Simulation summary

reaction cyclo[C(CH2CH3)CH2CH2CHCH]* → EtCpH* + H* on Ru(0001), EtCpH: 1-ethylcyclopentadiene; RPBE//rev-vdW-DF2 (remark: not checked against measurements); reaction energy at infinite separation of the adsorbed species: -0.34 eV
the reaction COH* → CO* + H* on Mo(321); optB88-vdW//rev-vdW-DF2 (remark: not checked against measurements); reaction energy at infinite separation of the adsorbed species: -1.23 eV
amorphous SiO2 with 4.1 OH per nm², reaction Ru(cymene)(chd) → Ru(cymene)* + chd (with further changes of bonds; Ru(cymene)(chd) = (1,3-cyclohexadiene)(p-cymene)ruthenium), 1.45 nm² cell; rev-vdW-DF2//r²SCAN+rVV10 (remark: not checked against measurements; one patch of a glass that a learned potential made; other bonds change too; the slab has a lower form); E(separated products) − E(separated reactants): 1.05 eV
clean W(110) surface, reaction C4H7O* + H2O → butanal + OH* at a full inhibitor layer of butanal (bound by butanal → C4H7O* + ½ H2; 4.0 per nm²), A = 1.48 nm² per cell; rev-vdW-DF2//r²SCAN+rVV10 (remark: r2SCAN+rVV10 missed its lab check on layers' densities and losses; other bonds change too); E(separated products) − E(separated reactants): 0.95 eV; desorption energy E_des of the gas-phase product: 1.20 eV